Computed values

HSE predicts that tetragonal YScIn₂N₄ in No. 99 (ε_biax = +1% in the (001) plane) has a strain normal to the (001) plane of -0.810 %.
r²SCAN gives tetragonal MnCuZn₆ in No. 123 (ε_biax = +1% in the (001) plane) a strain normal to the (001) plane of -1.466 %.
r²SCAN predicts that LiLa2AuO2Te2 in P-4m2 (+0.75% biaxial strain in the (001) plane) has a strain normal to the (001) plane of -0.866 %.
r²SCAN gives ScTiZr6Cu4 in I4mm (-2.4% biaxial strain in the (001) plane) a strain normal to the (001) plane of 2.896 %.